Computed values

formula & symmetry & system & method & remark & result \\
\hline
NbPd2 & Immm & -1% biaxial strain in the (100) plane & OFR2 & - & volume 15 Å³/atom \\
HgLaScCd & F-43m & - & HSE03 & - & density of states within about 0.2 eV of the Fermi level 0.906 states/eV per atom; mean Fermi velocity 3.471 10⁵ m/s; shear modulus (Hill average) 24.32 GPa; Young's modulus (Hill average) 64.36 GPa; elastic constant C11 82.99 GPa; elastic constant C12 49.42 GPa \\
HfAg2Zn & Fm-3m & - & MS0 & - & calculated band gap 0.0 eV \\
Ca2SnGeTe4 & P2/m & - & GLLB-SC & - & mean electron effective mass 0.24 m_e \\
strontium calcium oxide SrCa$_2$O$_3$ & Immm & - & r2SCAN+D4 & without LO-TO splitting & highest zone-center phonon frequency 544 cm-1 \\
Ti$_4$In$_2$CO & P$\bar{3}$m1 & - & r2SCAN+SOC & - & volume 15 Å³/atom \\
Ca$_3$Zn$_3$BiAs$_2$H$_3$ & R3 & using the Ca$_3$Zn$_3$BiSb$_2$H$_3$ cell parameters & DD-RSH-CAM & - & calculated band gap 1.7 eV \\
zinc aluminum boride ZnAlB$_4$ & Immm & - & HSE06 & - & calculated band gap 0.0 eV \\
sodium gallium arsenide NaGaAs & C2/m & (001) plane strained biaxially by -3%, remaining dimensions unchanged & r²SCAN & without LO-TO splitting & highest zone-center phonon frequency 284 cm-1 \\
Ba$_2$InAsO$_6$ & Fm$\bar{3}$m & - & PBEsol & doubtful: the gap is so narrow that the bands may be crossed or inverted & calculated band gap 0.0 eV \\
W3Ir & Pm-3n & - & optB88-vdW & - & Poisson's ratio (Hill average) 0.327; longitudinal speed of sound in a polycrystal 4.966 km/s; transverse speed of sound in a polycrystal 2.521 km/s; elastic Debye temperature 335.6 K \\
AuCuGa2TeSe3 & Cm & - & PET-MAD-S 1.6+D3(BJ) (machine-learned potential) & - & transverse speed of sound in a polycrystal 1.852 km/s; elastic Debye temperature 214.4 K \\
Ti$_4$TaIr$_3$ intermetallic & I4/mmm & - & PET-OMat-S (machine-learned potential) & - & formation energy -0.7 eV/atom \\
lead magnesium sulfide Pb$_3$MgS$_4$ & Amm2 & - & TPSS & - & calculated smallest direct gap 1.075 eV \\
AlBN$_2$ & Pc & - & GW (G0W0 from HSE06) & - & calculated band gap 4.4 eV \\
kesterite Cu$_2$ZnSnS$_4$ & - & uniaxially strained by +3% along [001], zero transverse strain & SevenNet-l3i5 (machine-learned potential) & - & energy relative to the unstrained cell 4.757 meV/atom; uniaxial stress, positive in tension 2.457 GPa \\
indium aluminum gallium phosphide In$_3$Al$_2$GaP$_6$ & C2/m & - & HSE06 & - & volume 18 Å³/atom \\
Mg$_3$S$_2$Se & R3m & - & r²SCAN & without LO-TO splitting & highest zone-center phonon frequency 372 cm-1 \\
TiAsH & F-43m & - & r²SCAN & without LO-TO splitting & highest zone-center phonon frequency 322 cm-1 \\
ZrPtPdAu & Pmmm & - & PBEsol & - & formation energy -0.6 eV/atom \\
ordered WS$_{1.25}$Se$_{0.75}$ & P3m1 & - & r2SCAN+D3(BJ) & - & volume 19 Å³/atom \\
beryllium mercury telluride BeHg$_2$Te$_3$ & P3m1 & - & PBEsol & - & bulk modulus 45 GPa \\
Zr2SiN & R-3m & - & PBEsol & - & volume 15 Å³/atom \\
lithium silver titanium sulfide Li$_2$Ag$_2$TiS$_4$ & I$\bar{4}$2m & - & r²SCAN & - & formation energy -1.1 eV/atom \\
TiIr2Ga & Fm-3m & - & HSE06 & - & calculated band gap 0.0 eV \\
ruthenium lithium oxide RuLiO$_3$ & Pmmm & - & r²SCAN & - & density of states within about 0.2 eV of the Fermi level 0.663 states/eV per atom \\
CoSn$_2$ intermetallic & I4/mcm & +1.5% [110] uniaxial strain & CHGNet 0.3.0 (machine-learned potential) & - & energy relative to the unstrained cell 0.375 meV/atom; uniaxial stress, positive in tension 0.440 GPa \\
lead titanium oxide PbTiO$_3$ & P2$_1$/m & - & DD-PBE0+SOC & - & calculated band gap 4.2 eV \\
ordered Hg$_{0.5}$Zn$_{0.5}$Se & P3m1 & - & HSE06 & - & calculated smallest direct gap 0.613 eV \\
silver cadmium aluminum selenide AgCd$_2$AlSe$_4$ & I$\bar{4}$ & at p = 2 GPa & r²SCAN & - & volume 26 Å³/atom \\
CaLa2Mg & P4/mmm & on the lattice of CaLa2Zn & LDA & - & density of states within about 0.2 eV of the Fermi level 0.937 states/eV per atom; mean Fermi velocity 2.872 10⁵ m/s \\
V$_2$Cu intermetallic & P2$_1$/m & - & PBEsol & - & bulk modulus 188 GPa \\